Q: What does r2SCAN give for CsC10 (Im-3)?
A: The average QTAIM charge of Cs is 0.81 e and the average QTAIM charge of C is -0.08 e.

Task: estimate the r2SCAN result for Li4CeO4 (Cmcm).
Answer: average QTAIM charge of Li 0.88 e, average QTAIM charge of Ce 2.25 e and average QTAIM charge of O -1.44 e

Q: What does r2SCAN+U give for Pu2I5 (C2/c)?
A: The average QTAIM charge of Pu is 1.67 e and the average QTAIM charge of I is -0.67 e.

Task: estimate the r2SCAN result for ThCuIn (F-43m).
Answer: average QTAIM charge of Th 1.60 e, average QTAIM charge of Cu -1.03 e and average QTAIM charge of In -0.57 e

Task: estimate the r2SCAN+U result for Mo<sub>3</sub>CaBa<sub>4</sub>O<sub>12</sub> (Immm).
Answer: average QTAIM charge of Ba 1.59 e, average QTAIM charge of Ca 1.54 e, average QTAIM charge of Mo 2.53 e and average QTAIM charge of O -1.29 e

Task: estimate the r2SCAN result for MgLa<sub>3</sub>N<sub>3</sub> (P4/mmm).
Answer: average QTAIM charge of La 1.67 e, average QTAIM charge of Mg 0.71 e and average QTAIM charge of N -1.90 e

Q: What does r2SCAN+rVV10 give for C<sub>18</sub>H<sub>12</sub>Cl<sub>4</sub> (P2<sub>1</sub>/c)?
A: The average QTAIM charge of C is 0.01 e, the average QTAIM charge of H is 0.07 e and the average QTAIM charge of Cl is -0.25 e.

Task: estimate the r2SCAN+rVV10 result for InCs<sub>2</sub>P (Amm2).
Answer: average QTAIM charge of Cs 0.68 e, average QTAIM charge of In -0.01 e and average QTAIM charge of P -1.34 e

Q: What does r2SCAN give for InAu<sub>5</sub>Pd<sub>6</sub> (Immm)?
A: The average QTAIM charge of Pd is -0.02 e, the average QTAIM charge of Au is -0.15 e and the average QTAIM charge of In is 0.91 e.

Task: estimate the r2SCAN result for Ga<sub>4</sub>Cu<sub>3</sub>RuY<sub>2</sub> (P-4m2).
Answer: average QTAIM charge of Y 1.75 e, average QTAIM charge of Ru -0.81 e, average QTAIM charge of Cu -0.62 e and average QTAIM charge of Ga -0.21 e

Task: estimate the r2SCAN result for SnMgSe<sub>2</sub> (R-3m).
Answer: average QTAIM charge of Mg 1.67 e, average QTAIM charge of Sn 0.97 e and average QTAIM charge of Se -1.32 e

Task: estimate the r2SCAN result for Mn<sub>10</sub>ZrSi<sub>2</sub> (P2<sub>1</sub>).
Answer: average QTAIM charge of Zr 1.46 e, average QTAIM charge of Mn 0.03 e and average QTAIM charge of Si -0.90 e

Q: What does r2SCAN+U give for Fe<sub>3</sub>VSb<sub>2</sub>P<sub>6</sub>O<sub>24</sub> (P1)?
A: The average QTAIM charge of Fe is 2.06 e, the average QTAIM charge of V is 2.12 e, the average QTAIM charge of Sb is 2.10 e, the average QTAIM charge of P is 3.89 e and the average QTAIM charge of O is -1.49 e.

Task: estimate the r2SCAN result for Ag2ZnAl3 (P63/mmc).
Answer: average QTAIM charge of Ag -0.77 e, average QTAIM charge of Zn -0.71 e and average QTAIM charge of Al 0.75 e

Q: What does r2SCAN give for Y<sub>4</sub>AsPS<sub>2</sub> (P2/m)?
A: The average QTAIM charge of Y is 1.80 e, the average QTAIM charge of As is -1.93 e, the average QTAIM charge of P is -2.03 e and the average QTAIM charge of S is -1.61 e.

Task: estimate the r2SCAN result for Zn<sub>2</sub>Au<sub>3</sub>Ba (Cmcm).
Answer: average QTAIM charge of Ba 1.37 e, average QTAIM charge of Au -0.74 e and average QTAIM charge of Zn 0.43 e